{"formula": "gaseous AsH2(NCO)", "case": "name: (isocyanato)arsine", "xc": "ωB97M-V//ωB97X-D3(BJ)", "As 4p character of the orbital vacated on vertical ionization [%]": 39, "N 2p character of the orbital vacated on vertical ionization [%]": 26, "O 2p character of the orbital vacated on vertical ionization [%]": 12, "As 4s character of the orbital vacated on vertical ionization [%]": 11, "H 1s character of the orbital vacated on vertical ionization [%]": 7, "root-mean-square orbital radius r_rms of the electron removed by vertical ionization [Å]": 1.9}
{"formula": "gaseous AsH(tBu)", "case": "name: (tert-butyl)hydridoarsenic", "xc": "ωB97M-V//ωB97X-D3(BJ)", "As 4p character of the orbital vacated on vertical ionization [%]": 95, "root-mean-square orbital radius r_rms of the electron removed by vertical ionization [Å]": 1.6}
{"formula": "gaseous AsMe2", "case": "name: dimethylarsenic", "xc": "ωB97M-V//ωB97X-D3(BJ)", "As 4p character of the orbital vacated on vertical ionization [%]": 91, "H 1s character of the orbital vacated on vertical ionization [%]": 8, "root-mean-square orbital radius r_rms of the electron removed by vertical ionization [Å]": 1.6}
{"formula": "gaseous AsEt2", "case": "name: diethylarsenic", "xc": "ωB97M-V//ωB97X-D3(BJ)", "As 4p character of the orbital vacated on vertical ionization [%]": 91, "H 1s character of the orbital vacated on vertical ionization [%]": 7, "root-mean-square orbital radius r_rms of the electron removed by vertical ionization [Å]": 1.6}
{"formula": "gaseous As(SiH3)2", "case": "name: bis(silyl)arsenic", "xc": "ωB97M-V//ωB97X-D3(BJ)", "As 4p character of the orbital vacated on vertical ionization [%]": 88, "H 1s character of the orbital vacated on vertical ionization [%]": 10, "root-mean-square orbital radius r_rms of the electron removed by vertical ionization [Å]": 1.7}
{"formula": "gaseous NbF5(AsH3)", "case": "name: (arsine)pentafluoroniobium", "xc": "ωB97M-V//ωB97X-D3(BJ)", "As 4p character of the orbital vacated on vertical ionization [%]": 57, "F 2p character of the orbital vacated on vertical ionization [%]": 16, "H 1s character of the orbital vacated on vertical ionization [%]": 10, "As 4s character of the orbital vacated on vertical ionization [%]": 9, "root-mean-square orbital radius r_rms of the electron removed by vertical ionization [Å]": 1.8}